r2SCAN+D3(BJ) predicts that Hf2TiS5Se [Cm, No. 8] has a calculated energy band gap of 0.67 eV.
TPSS gives cubic sodium antimonide [Fm-3m, No. 225] (uniaxial strain ε = +1% along [001]) a strain energy of 0.035 meV/atom and a stress along the uniaxial loading direction (positive for tension) of 0.106 GPa.